Simulation summary

FeRh2Zn (space group P4/mmm) was studied in PET-OMat-S (machine-learned potential), where its bulk modulus K equals 177 GPa. MgHg4Zn3Te8 (space group P3m1) was studied in GW (G0W0 from r²SCAN), where its calculated smallest valence-to-conduction band gap at the same k-point equals 0.880 eV. When MnB2 (P6/mmm) is measured, the saturation moment per atom is 0.0833 μB (AlB2 type, bulk magnetic measurements). Within SCAN, AlB2-type manganese diboride is found to have a net magnetization of 0.00 Bohr magnetons per atom. Within HSE, C10H8Br2F2Sb2Ni (space group P-1) is found to have a net magnetization of 0.08 Bohr magnetons per atom. Ca2IrAlO6 (space group C2/m) was studied in GGA-PBEsol, where its density of electronic states g(E) within roughly 0.2 eV on either side of the Fermi level equals 0.577 states/eV per atom, its degree of spin polarisation around EF equals -8.32 % and its maximum local spin moment equals 0.408 μB. niobium disulphide (NbS2) (space group R-3m) (+1.2% (0001) biaxial strain) was studied in GFN1-xTB (tight binding), where its cell volume per atom equals 16.4 A^3/atom. PbTl2Se2O8 (space group R-3m) was studied in HSE, where its bulk modulus K equals 21 GPa. Cs2PdO2 (space group Immm) was studied in BEEF-vdW, where its cell volume per atom equals 21.6 A^3/atom. In2SnGeTe4 (space group P-1) (P2/m order) was studied in MACE-MPA-0 (machine-learned potential), where its cell volume per atom equals 30.5 A^3/atom. IrMn2Al3 (space group P4/mmm) was studied in GGA-PBEsol, where its net magnetization equals 0.58 Bohr magnetons per atom. CaMg2Ag4 (space group I4/mmm) (on the lattice of BaMg2Ag4) was studied in WC, where its reflectivity R(λ = 589 nm) equals 80.83 %, its real part of the complex refractive index at 589 nm equals 0.894, its k (589 nm) equals 3.882, its real part of the complex refractive index at 193 nm equals 0.683 and its k (193 nm) equals 1.283. Within r²SCAN, LiLuNiSi (space group F-43m) (on the lattice of LiScNiSi) is found to have a Voigt–Reuss–Hill shear modulus of 86.10 GPa, an E_Hill of 217.0 GPa, a single-crystal elastic constant C11 of 255.9 GPa, a single-crystal elastic constant C12 of 98.46 GPa and a single-crystal elastic constant C44 of 91.40 GPa. Within GGA-PBEsol, Rb2ZnCl2Br2 (space group I4/mmm) is found to have a minimum optical phonon frequency ω_min at the Γ point (imaginary modes negative) of 50.23 cm-1. RuAl2 (space group I4/mmm) (-0.75% (100) biaxial strain) was studied in GGA-PBEsol, where its cell volume per atom equals 13.5 A^3/atom. Experiment gives C (diamond, Fd-3m) a band gap of 5.3 eV (0 K). Within mBEEF, C (space group C2/m) is found to have a calculated band gap Eg of 4.13 eV. Cu3AuS2 (space group R32) (+4.5% uniaxial strain along [0001], other dimensions held) was studied in vdW-DF, where its calculated smallest valence-to-conduction band gap at the same k-point equals 1.591 eV. MnZn2InN (space group P4/mmm) was studied in r²SCAN, where its ΔEf equals 0.10 eV atom⁻¹. Sr3MgZr4O12 (space group P-42m) was studied in r²SCAN, where its calculated band gap Eg equals 4.31 eV. Hf2NiAl3 (space group R-3m) was studied in MACE-MPA-0 (machine-learned potential), where its single-crystal elastic constant C44 equals 81.93 GPa, its Poisson's ratio (Hill) equals 0.239, its longitudinal sound speed in the polycrystalline material equals 5.332 km s⁻¹, its isotropic aggregate VS equals 3.123 km s⁻¹ and its θD^el equals 405.9 K. Hf3Nb (space group Cmcm) was studied in PET-OMat-S (machine-learned potential), where its Voigt–Reuss–Hill shear modulus equals 39.56 GPa, its E_Hill equals 106.1 GPa, its Poisson's ratio (Hill) equals 0.341, its longitudinal sound speed in the polycrystalline material equals 3.670 km s⁻¹, its isotropic aggregate VS equals 1.802 km s⁻¹ and its θD^el equals 216.9 K. Within HSE, CsAlAsH (space group P3m1) (+0.8% (0001) biaxial strain) is found to have a calculated band gap Eg of 2.62 eV. Within HSE, Rb2KCu3Sb2 (space group R-3m) (remark: doubtful: it includes the strain energy of another functional's geometry) is found to have a ΔEf of -0.30 eV atom⁻¹. MgLa2CoCu (space group P4/mmm) was studied in PBEsol+DMFT, where its long-time d-shell moment in the paramagnet (maximum over sites) equals 0.038 μB, its largest equal-time local magnetic moment of any d shell equals 1.325 μB and its QP mass enhancement equals 1.047. Within r²SCAN, Ge (space group P6/mmm) is found to have a density of electronic states g(E) within roughly 0.2 eV on either side of the Fermi level of 0.381 states/eV per atom and a ⟨vF⟩ of 15.80 10⁵ m/s.